1. Ru (0001), bare, reaction Ru(EtCp)(NC4H4) → Ru(EtCp)* + NC4H4* (Ru(EtCp)(NC4H4) = (ethylcyclopentadienyl)(pyrrolyl)ruthenium) at a full inhibitor layer of (dimethylamino)trimethylsilane (bound by SiMe3(NMe2) → SiC5H14N* + ½ H2; 1.9 per nm²), 1.57 nm² supercell, gas pressure 10 Pa: transition-state theory on optB88-vdW//r2SCAN+rVV10 (remark: not checked against measurements; from a constrained structure, not a true saddle; the inhibitors move aside, over an unknown barrier; the product can fall back, so it assumes a further step that takes 1 s; the top may be a constrained point on the way into the layer; with estimated vibrations) log₁₀ of the net reaction rate per surface site (s⁻¹) at 150 °C, side reactions ignored -4.7, log₁₀ of the net reaction rate per surface site (s⁻¹) at 250 °C, side reactions ignored -6.4, log₁₀ of the net reaction rate per surface site (s⁻¹) at 350 °C, side reactions ignored -7.5
2. NH2/NH-terminated amorphous Si3N4 (4.3 NH2/nm², 4.3 NH/nm²), reaction N-H* + Hf(OtBu)4 → N-Hf(OtBu)3* + tBuOH (Hf(OtBu)4 = tetrakis(tert-butoxo)hafnium), 2.33 nm² supercell, gas pressure 10 Pa: transition-state theory on optB88-vdW//r2SCAN+rVV10 (remark: r2SCAN+rVV10 missed its lab check on sticking probabilities; its edge-sharing tetrahedra may be unusually reactive; one patch of a glass that a learned potential made; the slab has a lower form) log₁₀ of the net reaction rate per surface site (s⁻¹) at 150 °C, side reactions ignored 4.1, log₁₀ of the net reaction rate per surface site (s⁻¹) at 250 °C, side reactions ignored 3.7, log₁₀ of the net reaction rate per surface site (s⁻¹) at 350 °C, side reactions ignored 2.2, log₁₀ of the net reaction rate per surface site (s⁻¹) at 450 °C, side reactions ignored 1.0